First-principles data

transition-state theory on optB88-vdW//r2SCAN+rVV10 run on a-SiO2 (4.1 OH/nm²), trichloro(cyclopentadienyl)hafnium adsorbed on a full inhibitor layer of acetic acid (bound by AcOH + OH* → C2H3O2* + H2O; 3.4 per nm²), less one molecule per cell,, supercell area of 1.45 nm² (remark: not checked against measurements; one patch of a glass that a learned potential made; the slab has a lower form; with estimated vibrations) finished: Arrhenius activation energy of molecular desorption (250 °C) = 0.97 eV, log10 of the rate constant of molecular desorption in s⁻¹ (150 °C) = 6.2, log10 of the rate constant of molecular desorption in s⁻¹ (250 °C) = 8.4, log10 of the rate constant of molecular desorption in s⁻¹ (350 °C) = 9.9
transition-state theory on optB88-vdW//r2SCAN+rVV10 run on a-Al2O3 (7.2 OH/nm²), benzenethiol adsorbed, supercell area of 1.11 nm² (remark: not checked against measurements; one patch of a glass that a learned potential made; the slab has a lower form) finished: Arrhenius activation energy of molecular desorption (250 °C) = 1.06 eV, log10 of the rate constant of molecular desorption in s⁻¹ (150 °C) = 4.9, log10 of the rate constant of molecular desorption in s⁻¹ (250 °C) = 7.3, log10 of the rate constant of molecular desorption in s⁻¹ (350 °C) = 8.9, log10 of the rate constant of molecular desorption in s⁻¹ (450 °C) = 10.1
transition-state theory on r2SCAN+rVV10 run on amorphous Si3N4 with 4.3 NH2 and 4.3 NH per 100 Å² of surface, bis(cyclopentadienyl)dimethylhafnium adsorbed on a full inhibitor layer of acetic acid (bound by AcOH + NH2* → C2H3O2* + NH3; 4.3 per nm²), less one molecule per cell,, supercell area of 1.16 nm² (remark: not checked against measurements; one patch of a glass that a learned potential made; the slab has a lower form; with estimated vibrations) finished: Arrhenius activation energy of molecular desorption (250 °C) = 0.82 eV, log10 of the prefactor of molecular desorption in s⁻¹ (250 °C) = 17.8, log10 of the rate constant of molecular desorption in s⁻¹ (150 °C) = 8.0, log10 of the rate constant of molecular desorption in s⁻¹ (250 °C) = 9.9, log10 of the rate constant of molecular desorption in s⁻¹ (350 °C) = 11.1
transition-state theory on r2SCAN+rVV10 run on bare W(110) surface, hexanethiol adsorbed, supercell area of 1.13 nm² finished: Arrhenius activation energy of molecular desorption (250 °C) = 2.29 eV, log10 of the prefactor of molecular desorption in s⁻¹ (250 °C) = 19.0, log10 of the rate constant of molecular desorption in s⁻¹ (150 °C) = -8.3, log10 of the rate constant of molecular desorption in s⁻¹ (250 °C) = -3.1, log10 of the rate constant of molecular desorption in s⁻¹ (350 °C) = 0.4, log10 of the rate constant of molecular desorption in s⁻¹ (450 °C) = 3.0